First-principles data

Formula & Space group & Case & Method & Result & measured \\
\hline
Sb6SSe4Te4 & Cm & 2D form, 2 layers & rVV10 & cleaving energy 0.42 J/m2 & - \\
HfMoAs4 (010) & Cm & 5.0 Å film & GGA-PBEsol & work function Φ 4.26 eV & - \\
ordered W0.5Mo0.5S0.25Te1.75 & Pm & - & PBE+D3(BJ) & formation energy from the elements -0.26 eV atom⁻¹ & - \\
fluorite-type Al2Cu (110) & Fm-3m & 8.1 Å film & SevenNet-l3i5 (machine-learned potential) & γ_surf 1.19 J/m2 & - \\
zinc-blende ScN & F-43m & neutral Li interstitial, 32-atom cell & GGA-PBEsol & calculated max. energy gap near E_F 2.330 eV; calculated highest occupied to lowest unoccupied eigenvalue gap 0.000 eV & undoped ScN (Fm-3m): band gap 0.9 eV \\
TiNb (100) & Cmmm & 4.9 Å film & revPBE+SOC & work function Φ 3.37 eV & - \\
Li2CP2 & Fmmm & - & GGA-PBEsol & mean atomic volume 23.5 Å³ per atom & - \\
InAlGa2O6 & R3 & - & DFT-LDA & calculated E_g 2.88 eV & - \\